Calculated properties

1. AgC2F6O6S2 (P-1), (001)-oriented surface, terminated by 2 F over F: r2SCAN+rVV10 cleavage energy 10.0 meV/Å², tensile surface stress averaged over directions 0.0 N/m
2. beta-GaSe, (0001)-oriented surface, terminated by Se over Ga: r2SCAN+rVV10 cleavage energy 16.0 meV/Å², tensile surface stress averaged over directions 0.1 N/m